Task: estimate the rev-vdW-DF2 result for ScBr* on Al/Sc-terminated Al3Sc(111) precovered with 13.8 Al*/nm² (lateral cell area: 1.16 nm²).
Answer: shortest bond from adsorbate Sc to surface Al 2.81 Å and Sc-Br bond length within the adsorbate 2.46 Å